amorphous (HfO2)0.734(Sc2O3)0.146(Al2O3)0.12 by r2SCAN+rVV10 (remark: a learned potential made the glass) => harmonic heat capacity (500 K) 0.417 J/(g K), harmonic heat capacity (600 K) 0.432 J/(g K)
amorphous (Sc2O3)0.325(ZrO2)0.397(HfO2)0.278 by r2SCAN+rVV10 (remark: a learned potential made the glass) => harmonic heat capacity (100 K) 0.171 J/(g K), harmonic heat capacity (150 K) 0.274 J/(g K), harmonic heat capacity (200 K) 0.354 J/(g K), harmonic heat capacity (250 K) 0.413 J/(g K), harmonic heat capacity (300 K) 0.455 J/(g K), harmonic heat capacity (400 K) 0.507 J/(g K)
amorphous C95H5 (at.%, mass density 3.457 g cm⁻³) by r2SCAN+rVV10 (remark: a learned potential made the glass; the glass is under strong stress) => harmonic heat capacity (500 K) 1.15 J/(g K), harmonic heat capacity (600 K) 1.36 J/(g K)
amorphous La20Al20O60 (at.%) by r2SCAN+rVV10 (remark: a learned potential made the glass) => harmonic heat capacity (100 K) 0.189 J/(g K), harmonic heat capacity (150 K) 0.277 J/(g K), harmonic heat capacity (200 K) 0.345 J/(g K), harmonic heat capacity (250 K) 0.397 J/(g K), harmonic heat capacity (300 K) 0.435 J/(g K), harmonic heat capacity (400 K) 0.486 J/(g K)
amorphous As24Te8Se68 by r2SCAN+rVV10 (remark: a learned potential made the glass) => harmonic heat capacity (100 K) 0.221 J/(g K), harmonic heat capacity (150 K) 0.259 J/(g K), harmonic heat capacity (200 K) 0.276 J/(g K), harmonic heat capacity (250 K) 0.286 J/(g K), harmonic heat capacity (300 K) 0.291 J/(g K), harmonic heat capacity (400 K) 0.297 J/(g K)
amorphous (SnO2)0.636(In2O3)0.136(SiO2)0.136(WO3)0.091 by r2SCAN+rVV10 (remark: a learned potential made the glass) => harmonic heat capacity (100 K) 0.162 J/(g K), harmonic heat capacity (150 K) 0.239 J/(g K), harmonic heat capacity (200 K) 0.298 J/(g K), harmonic heat capacity (250 K) 0.344 J/(g K), harmonic heat capacity (300 K) 0.378 J/(g K), harmonic heat capacity (400 K) 0.424 J/(g K)
amorphous Fe83B12P5 by r2SCAN meta-GGA (remark: a learned potential made the glass) => harmonic heat capacity (100 K) 0.241 J/(g K), harmonic heat capacity (150 K) 0.337 J/(g K), harmonic heat capacity (200 K) 0.392 J/(g K), harmonic heat capacity (250 K) 0.426 J/(g K), harmonic heat capacity (300 K) 0.447 J/(g K), harmonic heat capacity (400 K) 0.472 J/(g K)
amorphous Ge18Sb17Se65 by r2SCAN+rVV10 (remark: a learned potential made the glass) => harmonic heat capacity (100 K) 0.207 J/(g K), harmonic heat capacity (150 K) 0.245 J/(g K), harmonic heat capacity (200 K) 0.263 J/(g K), harmonic heat capacity (250 K) 0.273 J/(g K), harmonic heat capacity (300 K) 0.279 J/(g K), harmonic heat capacity (400 K) 0.285 J/(g K)
amorphous Si36La14Te50 oxide by r2SCAN+rVV10 (remark: a learned potential made the glass) => harmonic heat capacity (500 K) 0.508 J/(g K), harmonic heat capacity (600 K) 0.528 J/(g K)
amorphous (ZnO)0.838(MgO)0.115(Ga2O3)0.047 by r2SCAN+rVV10 (remark: a learned potential made the glass) => harmonic heat capacity (500 K) 0.597 J/(g K), harmonic heat capacity (600 K) 0.613 J/(g K)
amorphous B35C56H9 (at.%, mass density 2.450 g cm⁻³) by r2SCAN+rVV10 (remark: a learned potential made the glass) => harmonic heat capacity (500 K) 1.50 J/(g K), harmonic heat capacity (600 K) 1.68 J/(g K)
amorphous Si64N36 at 2.550 g/cm³ by r2SCAN+rVV10 (remark: a learned potential made the glass) => harmonic heat capacity (500 K) 0.906 J/(g K), harmonic heat capacity (600 K) 0.953 J/(g K)
amorphous As20Sb38Te42 by r2SCAN+rVV10 (remark: a learned potential made the glass) => harmonic heat capacity (100 K) 0.177 J/(g K), harmonic heat capacity (150 K) 0.197 J/(g K), harmonic heat capacity (200 K) 0.205 J/(g K), harmonic heat capacity (250 K) 0.209 J/(g K), harmonic heat capacity (300 K) 0.211 J/(g K), harmonic heat capacity (400 K) 0.214 J/(g K)
amorphous Fe60B20P12Co8 by r2SCAN meta-GGA (remark: a learned potential made the glass) => harmonic heat capacity (500 K) 0.530 J/(g K), harmonic heat capacity (600 K) 0.540 J/(g K)
amorphous Fe74Al13B13 by r2SCAN meta-GGA (remark: a learned potential made the glass) => harmonic heat capacity (100 K) 0.240 J/(g K), harmonic heat capacity (150 K) 0.346 J/(g K), harmonic heat capacity (200 K) 0.408 J/(g K), harmonic heat capacity (250 K) 0.446 J/(g K), harmonic heat capacity (300 K) 0.471 J/(g K), harmonic heat capacity (400 K) 0.498 J/(g K)
amorphous (Ta2O5)0.578(Bi2O3)0.147(SiO2)0.276 by r2SCAN+rVV10 (remark: a learned potential made the glass) => harmonic heat capacity (500 K) 0.358 J/(g K), harmonic heat capacity (600 K) 0.372 J/(g K)
amorphous (Ta2O5)0.342(HfO2)0.658 by r2SCAN+rVV10 (remark: a learned potential made the glass) => harmonic heat capacity (500 K) 0.332 J/(g K), harmonic heat capacity (600 K) 0.344 J/(g K)
amorphous Ge15S50Te35 by r2SCAN+rVV10 (remark: a learned potential made the glass) => harmonic heat capacity (100 K) 0.218 J/(g K), harmonic heat capacity (150 K) 0.265 J/(g K), harmonic heat capacity (200 K) 0.293 J/(g K), harmonic heat capacity (250 K) 0.309 J/(g K), harmonic heat capacity (300 K) 0.320 J/(g K), harmonic heat capacity (400 K) 0.331 J/(g K)
amorphous (In2O3)0.538(SnO2)0.462 by r2SCAN+rVV10 (remark: a learned potential made the glass) => harmonic heat capacity (100 K) 0.162 J/(g K), harmonic heat capacity (150 K) 0.235 J/(g K), harmonic heat capacity (200 K) 0.292 J/(g K), harmonic heat capacity (250 K) 0.333 J/(g K), harmonic heat capacity (300 K) 0.363 J/(g K), harmonic heat capacity (400 K) 0.400 J/(g K)
amorphous (Ta2O5)0.77(La2O3)0.12(Al2O3)0.11 by r2SCAN+rVV10 (remark: a learned potential made the glass) => harmonic heat capacity (100 K) 0.134 J/(g K), harmonic heat capacity (150 K) 0.195 J/(g K), harmonic heat capacity (200 K) 0.243 J/(g K), harmonic heat capacity (250 K) 0.280 J/(g K), harmonic heat capacity (300 K) 0.308 J/(g K), harmonic heat capacity (400 K) 0.345 J/(g K)
amorphous (In2O3)0.439(SiO2)0.403(SnO2)0.158 by r2SCAN+rVV10 (remark: a learned potential made the glass) => harmonic heat capacity (100 K) 0.179 J/(g K), harmonic heat capacity (150 K) 0.261 J/(g K), harmonic heat capacity (200 K) 0.326 J/(g K), harmonic heat capacity (250 K) 0.375 J/(g K), harmonic heat capacity (300 K) 0.413 J/(g K), harmonic heat capacity (400 K) 0.464 J/(g K)
amorphous Ge23Te66Se11 by r2SCAN+rVV10 (remark: a learned potential made the glass) => harmonic heat capacity (500 K) 0.225 J/(g K), harmonic heat capacity (600 K) 0.226 J/(g K)
amorphous (SiO2)0.68(ZnO)0.32 by r2SCAN+rVV10 (remark: a learned potential made the glass) => harmonic heat capacity (100 K) 0.260 J/(g K), harmonic heat capacity (150 K) 0.385 J/(g K), harmonic heat capacity (200 K) 0.487 J/(g K), harmonic heat capacity (250 K) 0.570 J/(g K), harmonic heat capacity (300 K) 0.639 J/(g K), harmonic heat capacity (400 K) 0.742 J/(g K)
amorphous (Al2O3)0.62(Y2O3)0.31(La2O3)0.07 by r2SCAN+rVV10 (remark: a learned potential made the glass) => harmonic heat capacity (500 K) 0.691 J/(g K), harmonic heat capacity (600 K) 0.720 J/(g K)